Computed values

Compound & System & Functional & Shortest distance from the molecule's H to the surface's H [Å] & Net Bader charge of the adsorbed molecule [e] \\
\hline
bare W(110) surface & H2O adsorbed on a full inhibitor layer of trimethylamine (bound by NMe3 → C3H8N* + ½ H2; 3.4 per nm²), 1.48 nm² of surface per supercell & r²SCAN+rVV10 & 2.03 & -0.05 \\